Simulation summary

DFT-r2SCAN gives orthorhombic RhPt₂ intermetallic [Pnma, orthorhombic] (remark: the magnetic order is undecided) a total magnetic moment per atom of 0.52 μB per atom.

DFT-PBE predicts that orthorhombic Be₄CN₄ [Cmcm, orthorhombic] has a total magnetic moment per atom of 0.00 μB per atom.

DFT-r2SCAN gives cubic holmium platinum antimonide HoPt₄Sb [F4̄3m, cubic] (remark: 4f moments left out) a total magnetic moment per atom of 0.00 μB per atom.

DFT-PBEsol gives Li2O [Fm-3m] a total magnetic moment per atom of 0.00 μB per atom.

HSEsol predicts that K2Na2BeP2 [R-3m] has a total magnetic moment per atom of 0.00 μB per atom.

r2SCAN+rVV10 gives trigonal Zn₄ClO₂₅N₇ [P3, trigonal] a total magnetic moment per atom of 0.00 μB per atom.

DFT-r2SCAN predicts that cubic cesium magnesium vanadium oxide CsMgVO₄ [F4̄3m, cubic] has a total magnetic moment per atom of 0.00 μB per atom.

r2SCAN+rVV10 gives Y3BiSe6 [P21/m] a total magnetic moment per atom of 0.00 μB per atom.

r2SCAN+U gives rhombohedral RuCrBr₃Cl₃ [R3, rhombohedral] a total magnetic moment per atom of 0.00 μB per atom.

DFT-r2SCAN predicts that cubic TaVMoOs intermetallic [F4̄3m, cubic] has a total magnetic moment per atom of 0.00 μB per atom.

r2SCAN+D4 gives P4TeS4 [P-1] a total magnetic moment per atom of 0.00 μB per atom.

DFT-r2SCAN predicts that Ca4Pd7As6 [Im-3m] has a total magnetic moment per atom of 0.00 μB per atom.

DFT-PBE gives TiNiGe [Pnma] a total magnetic moment per atom of 0.00 μB per atom.

r2SCAN+rVV10 predicts that tetragonal OsRb₂O₂Br₄ [I4/mmm, tetragonal] has a total magnetic moment per atom of 0.00 μB per atom.

DFT-r2SCAN predicts that Ca2CuNiN2 [P42/mnm] has a total magnetic moment per atom of 0.17 μB per atom.

DFT-r2SCAN predicts that tetragonal cesium silver mercury fluoride Cs₂AgHgF₆ [P4₂/mnm, tetragonal] has a total magnetic moment per atom of 0.00 μB per atom.